the Ra3In2O5F2 (001) surface (I4/mmm, #139) was studied in DFT-r2SCAN, where its surface energy equals 0.3 J m-2.
Within DFT-HSE06, Rb2SrBe2H8 (R-3m, #166) is found to have a theoretical VBM–CBM gap of 5.4 eV.
Experiment gives Ag2O3 (Fdd2) a density of 7.084 g/cm³. Ag2O3 (Fdd2, #43) was studied in DFT-r2SCAN, where its volumetric mass density equals 7.00 g/cm³, its E_compound − E_competing phases equals 86 meV atom⁻¹ and its cohesive energy per atom equals 2.90 eV/atom.
The (001) surface of LiSnSe2 (Cm) was studied in r2SCAN+rVV10, where its surface energy equals 0.5 J m-2.
Within the RPA on formation and cohesion (on r2SCAN's orbitals), HfTiNi2H6 (Amm2) (remark: from hcp Ti) is found to have a RPA formation energy of -0.28 eV/atom.
Within DFT-r2SCAN, CuAlW2O8 (C2/c, #15) (ISPIN = 1) is found to have a volumetric mass density of 7.79 g/cm³ and a cohesive energy per atom of 6.11 eV/atom.
Na2GaH5 (C2/c, #15) was studied in DFT-HSE06, where its theoretical smallest direct gap equals 2.81 eV.
Mn5Fe4O12 (P-1, #2) was studied in r2SCAN+U, where its volumetric mass density equals 4.90 g/cm³ and its E_compound − E_competing phases equals 8 meV atom⁻¹.
Within DFT-r2SCAN, V2MnSi6 (C222, #21) (remark: the magnetic order is undecided) is found to have a net spin moment of 0.1 μB per atom.
the GdGaSn2 (112) surface (P4/mmm, #123) was studied in DFT-r2SCAN, where its surface energy equals 0.7 J m-2.
Measurements on Ti3GeC2 (P63/mmc) find a bulk modulus of 169 GPa (sound velocities). Within DFT-r2SCAN, Ti3GeC2 (P6_3/mmc, #194) is found to have a compression modulus of 188 GPa.
Within AFQMC on cohesion (with the RPA's size correction), K4ZnP2 (R-3m, #166) is found to have an E_coh (AFQMC) of 2.14 eV/atom and a relative correlation contribution to the cohesive energy of 51 %.
Cs2NaVO4 (P2_1/m, #11) was studied in DFT-r2SCAN, where its shear elastic modulus equals 17 GPa and its elastic modulus (E) equals 43 GPa.
MnNiRhIn (F-43m, #216) was studied in DFT-r2SCAN, where its largest local moment equals 3.94 μ_B, its spontaneous magnetization equals 1.00 T, its magnitude of the spin polarisation P at the Fermi energy equals 40 % and its energy advantage of parallel spin alignment over the best alternative arrangement equals 78.2 meV per magnetic atom.
Within a photovoltaic cell's simulation (drift-diffusion, with HSE06's gap and AMSET on r2SCAN's bands), stannite Cu2CdSiTe4 is found to have a ηPV (405 nm laser illumination) of 19.8 %, a fill factor (FF) under a 405 nm laser of 80 %, a short-circuit current density Jsc normalized to laser irradiance at 405 nm of 326 mA/W and a PV cell open circuit voltage under laser light (λ = 405 nm) of 0.76 V.
Within DFT-r2SCAN, TiCuSi (Pnma, #62) is found to have a net spin moment of 0.0 μB per atom.